PBEsol gives Sc<sub>4</sub>Ir<sub>2</sub>Pt (R-3m) a compression modulus of 137 GPa.

PBEsol predicts that AuSbO4 (I-4) (remark: doubtful: two programs disagree under PBEsol) has a formation enthalpy of -0.60 eV/atom.

vdW-DF-cx gives Zr<sub>6</sub>GaGe (P-6m2) a formation enthalpy of -0.39 eV/atom.

PBEsol predicts that Ga<sub>2</sub>AlBSb<sub>4</sub> (P3m1) (-1% biaxial strain in the (0001) plane) (remark: without LO-TO splitting) has an ω<sub>max</sub>(Γ) of 519 cm-1.